First-principles data

| compound | symmetry | system | experimental value | functional | remark | result |
|---|---|---|---|---|---|---|
| CeCl2F6 | Cm | - | - | HSE06 | - | calculated band gap 2.31 eV |
| Li3ZnGa2 | I41/amd | - | - | r²SCAN | - | energy of formation -0.36 eV/atom |
| LiNbAl2 | I4/mmm | - | - | a learned potential, which relaxed it where DFT didn't | - | volume, as a learned potential alone relaxes it 15.78 Å³ per atom; formation energy, as a learned potential alone relaxes it -0.065 eV per atom; energy above rivals, as a learned potential alone relaxes it 255 meV per atom |
| rhombohedral BiAlO3 | - | - | - | r²SCAN | - | depth of absorption at 30.4 nm by TDDFT 16.0 nm; depth of absorption at 58.4 nm by TDDFT 8.6 nm; reflectance at 30.4 nm by TDDFT 0.73 %; reflectance at 58.4 nm by TDDFT 15.6 % |
| CsH | Pm-3m | - | CsH (Fm-3m): band gap 4.4 eV (at zero pressure) | QSGW | - | calculated band gap 5.90 eV |
| LiCa3Ag2Pb3 | P-6m2 | - | - | r²SCAN | - | volume 25.8 Å³/atom |
| Sr2NI | P-3m1 | - | - | r²SCAN+rVV10 | - | net moment 0.00 μB/atom |
| Rb3TaO4 | Pnma | gap: HSE06, wavelength: 420, thickness: 500 | - | r²SCAN+rVV10 with independent particles and HSE06's gap | - | spread of the onset of absorption between polarisations 0.21 eV; absorption coefficient at 420 nm 0.00 per μm; limiting solar efficiency of a film 500 nm thick 0.0 %; electronic permittivity by independent particles 2.77; Abbe number 48.6 |
| NaLi2NbS4 | I-42m | - | - | r²SCAN | - | bulk modulus 28 GPa |
| Sr3Ca2Ge3 | I4cm | - | - | r²SCAN | - | volume 30.6 Å³/atom |
| α-ZnSO4 | - | - | - | r²SCAN | without LO-TO splitting | top optical phonon 1213 cm-1 |
| Zr3Mo2TeS9 | P312 | - | - | r²SCAN+rVV10 | - | net moment 0.00 μB/atom |